Task: estimate the DFT-r2SCAN result for C_Si substitutional defect at the coincidence-site interface of tetragonal-phase MoSi2(110) and Ta-terminated WC-structured TaN(0001) (substituting on the most open Si site, one solute atom per 0.71 nm², matched at 4:9 surface cells, rotated by 0.1°, TaN strained by 2.8% and 2.5%) (remark: not checked against measurements; an idealized interface, with no sites tried inside the TaN; the solute relaxes over 1 Å off that site).
Answer: segregation energy E_seg (zero: solute substituting in bulk MoSi2, negative: bound) -2.12 eV